Calculated properties

- cubic ZnS, -3% uniaxial strain along [001]: PET-OMat-S (machine-learned potential) mean lattice thermal conductivity at 300 K 35.41 W/(m K), lattice thermal conductivity across the c axis at 300 K 35.02 W/(m K), lattice thermal conductivity along the c axis at 300 K 36.18 W/(m K), mean lattice thermal conductivity at 300 K with a single isotope of each element 39.87 W/(m K); vs observed: unstrained ZnS (cubic, F-43m): thermal conductivity = 0.27 W/(cm K) (300 K); unstrained ZnS (sphalerite, F-43m): thermal conductivity = 26.6 W/(m K); unstrained ZnS (zincblende, F-43m): thermal conductivity = 0.26 W/(cm K), or 26 W/(m K) (300 K)